Simulation summary

At the r2SCAN+rVV10 level, HfO₂, tetragonal, S.G. P42/nmc (epitaxially strained to the (111) plane of the polar phase at -1% biaxial strain, in its own lowest-energy orientation) (remark: not checked against measurements) shows a calculated electronic band gap of 5.2 eV.

According to r2SCAN, interstitial N in alpha-Al2O3 [R-3c] (in the lowest form on its migration path) (remark: depends on the cell's size; not checked against measurements) has a lowest eigenvalue of the elastic dipole tensor in charge state +3, with the Fermi level at the VBM (positive for lattice expansion) of 2.6 eV, an intermediate principal value of the elastic dipole tensor (positive = expansive) for charge state +3, Fermi level at the VBM of 2.6 eV and a largest eigenvalue of the defect force-dipole tensor at charge +3, with the Fermi level at the valence band edge (positive when the defect expands the lattice) of 47.4 eV.

At the r2SCAN+rVV10 level, InCl3 adsorbed on hydroxylated anatase TiO2(001), with 4.7 terminal OH per nm² (coverage 0.78 per nm², intact) (remark: the real surface's reconstruction is left out) shows a min. d(In–O), adsorbate In to surface O of 2.13 Å, a length of the shortest O-H···Cl H-bond, measured from the surface H atom to the acceptor of 2.28 Å and a maximum adsorption-induced In–Cl bond length change of 0.052 Å.

According to optB88-vdW//rev-vdW-DF2, the Si-terminated C49-TiSi₂(021) slab (cell edges a < c < b) with adsorbed SiFI₃ (remark: the same calculation in rev-vdW-DF2 missed its lab check on binding energies; some starts fell apart, so it may be short-lived) has a harmonic Gibbs free energy of adsorption at 10 Pa and 200 °C of 0.65 eV, a harmonic Gibbs free energy of adsorption at 10 Pa and 300 °C of 0.92 eV and a harmonic Gibbs free energy of adsorption at 10 Pa and 400 °C of 1.19 eV.

At the r2SCAN level, one H atom captured in an O vacancy in a-InGaZnO_x (In:Ga:Zn = 3:2:1) (H attached to both Zn (1.74 Å) and In (1.94 Å), 2.72 Å from the closest O, charge state q = 0) (remark: a learned potential made the glass) shows a net charge on H by Bader partitioning of -0.44 e.

According to ωB97X-D3(BJ), the gas-phase reaction MoO2Br2 + SiH(OSiH3)3 → Mo(OSi(OSiH3)3)(OH)Br2 (second reactant: a molecular model of a hydride; surface modeled: silica) (remark: the new group bends back onto the metal, which a surface may not allow) has a distance in the product between the formerly bonded H and Si atoms of 4.48 Å, a MBO of the broken H–Si bond in the product of 0.00, a r(H–O) for the bond formed in the product of 0.97 Å, a H-O Mayer BO (bond formed, product) of 0.92, a r(Si–O) for the bond formed in the product of 1.63 Å and a Si-O Mayer BO (bond formed, product) of 1.21.

At the r2SCAN on HSE06 geometries level, a F–As defect pair (F_O–As_Si) in low quartz (silicon(IV) oxide) (charge -1, spin 1/2, about C1 symmetry, nucleus: O with 1 Si at 1.58 Å and 1 As at 1.90 Å, part of the defect, 1.9 Å from the atom with the most spin) (remark: this charge is never the stable one; in a test radical the isotropic part was over 25% off the all-electron value) shows a ¹⁷O A_iso of -32.4 MHz and an anisotropic ¹⁷O hyperfine coupling constant b (A∥ = a + 2b) of -12.7 MHz.

At the r2SCAN+rVV10 level, the reaction NMe3 → C3H8N* + H* (by C-H scission; NMe3 = trimethylamine) on bare Ru(0001) slab (1.01 nm² supercell) shows a Bader charge on the reacting Ru atom in the transition state of 0.05 e, a Bader charge on the reacting C atom in the transition state of 0.14 e and a Bader charge on the reacting H atom in the transition state of -0.03 e.

At the r2SCAN+rVV10//rev-vdW-DF2 level, the reaction Si2H6* → SiH3SiH2* + H* on Si-terminated ZrSi2(021) (axes c < a < b) (remark: the same calculation in rev-vdW-DF2 missed its lab check) shows an apparent activation barrier, referenced to the gas-phase reactant of -0.44 eV.

At the HSE06 (partly with r2SCAN force constants) + T-matrix and Boltzmann transport level, W on Al's site in zinc-blende AlP [F-43m] (charge +1, 2 unpaired electrons, no free-carrier scattering, 1e20 defects/cm³) (remark: the same calculation in r2SCAN missed its lab check on dopants that give free carriers; the defect's scattering is probably a little low; leaves out scattering by the defect's spin or reorientation) shows a reduction in lattice thermal conductivity at room temperature of 65 % and a 300 K thermal resistivity rise due to defects of 18 m K/kW.

At the optB88-vdW//rev-vdW-DF2 level, COH adsorbed on Ni-terminated δ-Ni2Si(100) (axes b < a < c) (remark: the same calculation in rev-vdW-DF2 missed its lab check) shows a formation energy w.r.t. CH₄(g) + H₂O(g) + H₂(g) of 2.25 eV.

According to harmonic transition-state theory on RPBE//rev-vdW-DF2, the decomposition of surface-bound POF₃ to surface-bound PF₃ and oxygen adatom on Ir(111) has a log10 of the reverse reaction rate per site in s⁻¹ at unit coverages and 300 °C of 4.9 and a log10 of the reactive sticking probability at 300 °C of -9.6.

According to HSE06 on r2SCAN geometries, the extrinsic stacking fault (ESF) on (0001) in carborundum (SiC) [P6₃mc] (image separation of 53 Å) has a calculated BGN of 0.593 eV, a valence-band offset relative to the perfect crystal (positive when the edge is higher) of 0.072 eV, a conduction band offset relative to the perfect crystal (positive upward) of -0.521 eV and a calculated band gap of the perfect crystal of 3.160 eV.

According to r2SCAN + Boltzmann transport with a constant relaxation time, Ba₂Nb₅O₉ [P4/mmm] (at the r2SCAN equilibrium geometry) (remark: this method missed its lab check on Hall coefficients for a constant mean free path; so anisotropic that a polycrystal's value can lie far from the mean) has an ordinary R_H (B ∥ a, B → 0, 295 K) of -6.82 ×10⁻¹⁰ m³/C, a weak-field ordinary Hall constant at 295 K for a c-axis field (positive if hole-like) of -3.31 ×10⁻¹⁰ m³/C and a direction-averaged ordinary low-field Hall coefficient R_H at 295 K (negative for electrons) of -5.65 ×10⁻¹⁰ m³/C.

According to HSE06, an O vacancy near the interface of SiO2 on GaN(1-100) (0.7 Å into the amorphous SiO2 from interface 1, total charge +1, reaction: H in the O vacancy → the vacancy + H on a nearby anion) (remark: one path at one site in one model; not checked against measurements) has a forward activation energy of 1.45 eV, a back-reaction barrier, E_b,rev of 0.44 eV and a reaction energy of 1.01 eV.

At the r2SCAN level, ZrO₂ with the monoclinic P21/c structure, Al acceptors on 6.25% of the cation sublattice, O-site vacancies (1.56%) providing charge compensation (in-plane lattice fixed to the polar phase's (001) plane at -1% biaxial strain, most stable orientation of this phase, one Zr₃₀Al₂O₆₃ special quasirandom structure) (remark: not checked against measurements) shows a shortest pseudocubic lattice parameter of 5.004 Å, a middle pseudocubic lattice parameter of 5.223 Å and a longest pseudocubic lattice parameter of 5.348 Å.